CdHgSSe [P3m1], (0001)-plane biaxial strain: +2%
functional: DFT (PBE)
computed bandgap energy: 0.00 eV

ordered Zr0.5Ti0.5H [Pmmm], +1% axial strain in the [010] direction
functional: RPBE
computed bandgap energy: 0.00 eV

stannite-type Cu2CdSnTe4
functional: HSE06 hybrid DFT
computed bandgap energy: 0.61 eV

W4Se7Te [P3m1], +2% biaxial strain in the (0001) plane
functional: PBE0@PBE
computed bandgap energy: 1.70 eV